1. C18H28N2Si2 in P-1, No. 2: r2SCAN+rVV10 nearest-neighbour bond length d(H–C) 1.08 angstrom, nearest-neighbour bond length d(N–C) 1.33 angstrom, shortest C–C distance 1.38 angstrom, nearest-neighbour bond length d(Si–C) 1.87 angstrom
2. Sc2Mn3RhSi4 in P-4m2: r²SCAN shortest Si–Si distance 2.33 angstrom, nearest-neighbour bond length d(Mn–Si) 2.36 angstrom, nearest-neighbour bond length d(Rh–Si) 2.39 angstrom, nearest-neighbour bond length d(Sc–Si) 2.92 angstrom